Calculated properties

r2SCAN+D4 run on Rb2AsOF5 in I4mm, No. 107 finished: calculated band-gap energy = 4.24 eV
PET-OMAD-S+D3(BJ) (machine-learned potential) run on LiCaZrAu in F-43m, No. 216 finished: formation energy per atom = -0.19 eV atom⁻¹